DFT results

When a (0001)-oriented hexagonal Ca5CuSi3 surface in P6_3/mcm is calculated with r2SCAN (remark: perhaps lowered by a distortion), the γ_surf is 0.7 J/m².
When the (10-13) surface of Y2Zn2Te in P-6m2 is calculated with r2SCAN+rVV10, the γ_surf is 1.2 J/m².
We ran r2SCAN+rVV10 on the (10-1) surface of Mg2Sn2AsP3 in C2 and found that its γ_surf is 1.0 J/m².
When a (01-12)-oriented rhombohedral Ba4RuO6 surface in R-3c is calculated with r2SCAN, the γ_surf is 0.8 J/m².
We ran r2SCAN+rVV10 on the (11-23) surface of Ta8Os in R-3 and found that its γ_surf is 3.0 J/m².
We ran r2SCAN+rVV10 on a (1 0 -1)-oriented monoclinic ordered Hf0.5Zr0.5O2 surface in P2_1/c and found that its γ_surf is 1.6 J/m².
When the (3 3 1) surface plane of cubic MnGa2O4 (manganese gallium oxide) in Fd-3m is calculated with r2SCAN (remark: may be polar), the γ_surf is 1.6 J/m².
When a (0 1 2)-oriented monoclinic Sc2NiSi surface in P2_1/m (spin polarization neglected) is calculated with r2SCAN+rVV10, the γ_surf is 1.6 J/m².
We ran r2SCAN+rVV10 on the (1 0 0) surface plane of tetragonal Pb2SnO4 (lead orthostannate) in P4_2/mbc and found that its γ_surf is 0.6 J/m².
We ran r2SCAN+rVV10 on a (01-12)-oriented rhombohedral Li3Sn4Se8 surface in R-3m and found that its γ_surf is 0.4 J/m².
We ran PBEsol on the (011) surface of Sc6CP2 in P21/c and found that its γ_surf is 1.4 J/m².
We ran r2SCAN on a (1 0 0)-oriented cubic Rh3CdB surface in Pm-3m and found that its γ_surf is 1.8 J/m².
We ran r2SCAN+rVV10 on a (1 2 1)-oriented kesterite Ag2ZnGeS4 surface and found that its γ_surf is 0.6 J/m².
When a (30-31)-oriented hexagonal LaAu2Zn3 surface in P6/mmm is calculated with r2SCAN, the γ_surf is 1.1 J/m².
We ran r2SCAN on a (0 1 -2)-oriented triclinic CuCd3InS5 surface in P1 (remark: may be polar) and found that its γ_surf is 0.4 J/m².
We ran r2SCAN+rVV10 on a (1 0 1)-oriented orthorhombic disilver chromate surface (spin polarization neglected) and found that its γ_surf is 0.7 J/m².
We ran r2SCAN+rVV10 on a (0 1 0)-oriented orthorhombic Pd5Au surface in Cmmm and found that its γ_surf is 2.0 J/m².
We ran r2SCAN+rVV10 on a (3 0 1)-oriented orthorhombic BiSbSe3 surface in Pnma and found that its γ_surf is 0.3 J/m².
We ran r2SCAN on the (041) surface of AgSn4 in Ccce and found that its γ_surf is 0.5 J/m².
When a (1 0 0)-oriented cubic ordered In0.75Al0.25Bi surface in P-43m is calculated with r2SCAN+rVV10, the γ_surf is 0.5 J/m².
When a (0 0 1)-oriented monoclinic KSc(SO4)2 surface in C2/m is calculated with r2SCAN+rVV10, the γ_surf is 0.4 J/m².
When the (120) surface of TiTa6W5 in Amm2 is calculated with r2SCAN, the γ_surf is 2.9 J/m².
We ran r2SCAN on a (0 1 0)-oriented monoclinic Sr2CaReO6 surface in P2_1/c and found that its γ_surf is 1.0 J/m².
When a (2 2 1)-oriented cubic LuGa3 surface in Pm-3m is calculated with r2SCAN, the γ_surf is 1.1 J/m².
When a (01-18)-oriented rhombohedral CdAlAsS surface in R3m is calculated with r2SCAN, the γ_surf is 0.7 J/m².
When Al2O3 (phase not stated) is measured, the mean surface energy is 0.905 J/m² (face). We ran r2SCAN+rVV10 on a (1 0 0)-oriented theta-aluminum(III) oxide surface in C2/m and found that its γ_surf is 1.0 J/m².
We ran r2SCAN on the (30-32) surface of LuPtSn in P-62m and found that its γ_surf is 1.2 J/m².
When the (20-3) surface of NaAgGa2O4 in P21 is calculated with r2SCAN (remark: may be polar), the γ_surf is 1.1 J/m².
We ran r2SCAN on a (0 1 1)-oriented orthorhombic Bi24Sb2O41 surface in P222 and found that its γ_surf is 0.6 J/m².
When a (3 0 -1)-oriented monoclinic Ag2B2Te3Se surface in C2 is calculated with r2SCAN, the γ_surf is 0.2 J/m².
We ran r2SCAN on a (10-10)-oriented hexagonal LuInO3 surface in P6_3cm and found that its γ_surf is 1.2 J/m².
When a (1 0 1)-oriented chalcopyrite copper indium selenide surface is calculated with r2SCAN, the γ_surf is 0.4 J/m².